Calculated properties

| Compound | Theory | Remark | 300 °C reverse rate constant per site at unit coverages, log10(k/s⁻¹) |
|---|---|---|---|
| surface reaction SiBr2I(ads) → SiBrI(ads) + Br(ads) on C49-TiSi2(021) with Si termination (lattice parameters a < c < b) | harmonic transition-state theory on optB88-vdW//rev-vdW-DF2 | the same calculation in rev-vdW-DF2 missed its lab check on barriers; the surface itself rearranges; the barrier may be far too high, as the path may not begin at the reactant's lowest pose | 3.1 |
| fragmentation of adsorbed Nb(CH3O)4 into Nb(CH3O)3 and CH3O adspecies on Si-terminated NbSi2(10-12) | harmonic transition-state theory on rev-vdW-DF2 | this method missed its lab check on barriers; no saddle was found on the path | 7.8 |